First-principles data

Calculations on the Pd-Sn-Pb compound Pd₈Sn₃Pb [Pm] with DFT-r2SCAN (remark: doubtful: it includes the strain energy of another functional's geometry) yield a formation energy of -0.45 eV/atom.

Calculations on LiNbO3-type ZnGeO3 [R3c] with DFT-r2SCAN yield a formation energy of -1.73 eV/atom.